crystal & case & theory & remark & E_seg vs. substitutional solute in bulk TiSi2 (E_seg < 0: segregation favored) [eV] \\
\hline
Ta replacing Ti at the (131) twin boundary in C54-phase TiSi2 & in place of one titanium atom 2.6 Å off the boundary plane, one impurity atom per 0.73 nm², indexed with a < b < c & DFT (r2SCAN) & not checked against measurements & 0.15 \\
substitutional Co on a Si site at the C54 TiSi2(001)/Ti-terminated TiN(111) coincidence interface & substituting on the most open Si site, one solute atom per 1.38 nm², matched at 7:19 surface cells, rotated by 4.2°, TiN strained by -3.1% and -3.6%, with a the shortest axis and c the longest & DFT (r2SCAN) & not checked against measurements; an idealized interface, with no sites tried inside the TiN; may depend strongly on the coverage; the host has moments that may be an artifact; the interface was relaxed in a higher electronic state & -0.80 \\